{"compound": "cubic HfCoNiAl", "space_group": "F-43m", "method": "r2SCAN meta-GGA", "DOS at the Fermi level (SOC included) [per eV per atom]": 0.21, "E_coh (SOC) [eV atom⁻¹]": 5.30}
{"compound": "WRuB", "space_group": "Pnma", "method": "r2SCAN meta-GGA", "DOS at the Fermi level (SOC included) [per eV per atom]": 0.44, "E_coh (SOC) [eV atom⁻¹]": 6.85}